Calculations on a Si dangling bond (backed by two Si and one O) near the interface of HfSiO4 on Si(001) (0.6 Å into the Si from interface 2, the lower (001) face of Si against HfSiO4, total charge 0, reaction: Si• + H2 → Si-H + H) with RPBE (remark: one path at one site in one model; the same calculation in HSE06 missed its lab check) yield a total-energy change from separated reactants to separated products of 1.34 eV.
With r2SCAN+rVV10, we obtain for a silicon dangling bond back-bonded to three carbon atoms near the interface of SiO<sub>2</sub> on the polar basal faces of 4H-SiC (model #3) (0.6 Å into the 4H-SiC from interface 1, the Si face, (0001), of 4H-SiC against SiO2, total charge 0, reaction: Si• + HF → Si-F + H) (remark: one path at one site in one model; not checked against measurements) a total-energy change from separated reactants to separated products of -0.73 eV.
Calculations on a Ga dangling bond (backed by three N) near the interface of SiO2 on the polar faces of GaN (0.7 Å into the GaN from interface 1, the Ga face, (0001), of GaN against SiO2, total charge 0, reaction: Ga• + HF → Ga-F + H) with r2SCAN+rVV10 (remark: one path at one site in one model; may include a change elsewhere in the stack; not checked against measurements) yield a total-energy change from separated reactants to separated products of 0.43 eV.
With LC-ωPBE, we obtain for a Si dangling bond (backed by two Si and one O) near the interface of Al2O3 on Si(001) (0.6 Å into the Si from interface 2, the lower (001) face of Si against Al2O3, total charge 0, reaction: Si• + HF → Si-F + H) (remark: one path at one site in one model; an end point may not be fully relaxed; not checked against measurements) a total-energy change from separated reactants to separated products of -0.28 eV.
Calculations on an interfacial Si dangling bond with two Si and one Ge neighbours at SiO<sub>2</sub> on Si<sub>0.75</sub>Ge<sub>0.25</sub>(110) coherently strained to Si (0.8 Å into the Si0.75Ge0.25 from interface 2, total charge 0, reaction: Si• + H2 → Si-H + H) with HISS (remark: one path at one site in one model; the same calculation in HSE06 missed its lab check) yield a total-energy change from separated reactants to separated products of 1.14 eV.
With RPBE, we obtain for Si DB with N_2O backbonding near the Si<sub>2</sub>N<sub>2</sub>O/Si(001) interface (3.4 Å into the amorphous Si2N2O from interface 2, total charge 0, reaction: Si• + HF → Si-F + H) (remark: one path at one site in one model; an end point may not be fully relaxed; not checked against measurements) a total-energy change from separated reactants to separated products of 0.67 eV.
With LC-ωPBE, we obtain for a Ge dangling bond (backed by two Si and one Ge) near the interface of SiO2 on relaxed Si0.5Ge0.5(001) (0.5 Å into the Si0.5Ge0.5 from interface 2, total charge 0, reaction: Ge• + HCl → Ge-Cl + H) (remark: one path at one site in one model; not checked against measurements) a total-energy change from separated reactants to separated products of 1.21 eV.
Calculations on an unsaturated bond on a Ge atom bonded to three other Ge atoms, close to the interface of GeO<sub>2</sub> on Ge(111) (0.9 Å into the Ge from interface 2, total charge 0, reaction: Ge• + H2 → Ge-H + H) with HISS (remark: one path at one site in one model; not checked against measurements) yield a total-energy change from separated reactants to separated products of 1.34 eV.